DFT results

With DFT (PBEsol), we obtain for LaV2BiO6 (lanthanum vanadium bismuth oxide) (space group R32, No. 155) a theoretical density of 7.779 g cm⁻³, a nearest-neighbor distance averaged over all atoms of 2.056 Å, a unit-cell parameter a of 5.549 Å, a c lattice constant of 13.11 Å and a ⟨dNN⟩ (V site, 6-fold coordination) of 1.980 Å.
Calculations on Ga4AlAs5 (gallium aluminum arsenide) (space group I-4m2, No. 119) with DFT (PBE) (remark: without LO-TO splitting) yield a highest phonon wavenumber at q = 0 (without LO–TO splitting) of 367 1/cm.